With PBEsol on r²SCAN geometries, we obtain for Al_i in amorphous Ru<sub>72</sub>B<sub>28</sub> (relaxed from the largest voids, mean over sites) (remark: the same calculation in r2SCAN missed its lab check; a learned potential made the glass; other atoms move most in some hops; single hops understate the barrier to diffusion) a single-hop diffusion barrier, easiest hop of 2.15 eV.